Computed values

At the harmonic transition-state theory on RPBE//rev-vdW-DF2 level, the reaction Ru(chd)(CO)3* + O* → Ru(cyclo[CH2CHCHCHCHCH])(CO)3* + OH* on Ru(10-15) (chd: 1,3-cyclohexadiene) (remark: the barrier may be far too high, as the path may not begin at the reactant's lowest pose) shows a log10 of the forward rate constant in site⁻¹ s⁻¹ at 200 °C and unit coverages of -0.3, a log10 of the forward rate constant in site⁻¹ s⁻¹ at 300 °C and unit coverages of 2.1, a log10 of the forward rate constant in site⁻¹ s⁻¹ at 400 °C and unit coverages of 3.8 and a base-10 logarithm of the per-site reverse rate constant in s⁻¹ at 300 °C and unit coverages of -4.3. According to harmonic transition-state theory on optB88-vdW//rev-vdW-DF2, the reaction CH3CCHCCH* + O* → CH2CCHCCH* + OH* on Mo(321) (remark: the same calculation in rev-vdW-DF2 missed its lab check on barriers) has a log10 of the forward rate constant in site⁻¹ s⁻¹ at 200 °C and unit coverages of -4.5, a log10 of the forward rate constant in site⁻¹ s⁻¹ at 300 °C and unit coverages of -1.6, a log10 of the forward rate constant in site⁻¹ s⁻¹ at 400 °C and unit coverages of 0.5 and a base-10 logarithm of the per-site reverse rate constant in s⁻¹ at 300 °C and unit coverages of 3.5.